Simulation summary

homogeneous gas-phase ligand-transfer reaction WOF₄ + SiH₃N(CH₃)₂ → WO(N(CH₃)₂)F₃ + SiH₃F | ωB97X-D3(BJ) | W–F interatomic distance for the bond that reacts in the first reactant: 1.85 Å | Mayer bond order (MBO) of the reactive W–F bond in the first reactant: 1.02 | Hirshfeld charge of W in the first reactant: 1.01 e | Si–N interatomic distance for the bond undergoing reaction in the second reactant: 1.72 Å | Mayer bond order in reactant 2 of the Si–N bond involved in the reaction: 1.11 | Hirshfeld charge of the silicon atom in the second reactant: 0.34 e